Simulation summary

Cm2SnS5 in Pbam | r²SCAN | mean atomic volume 22 A^3/atom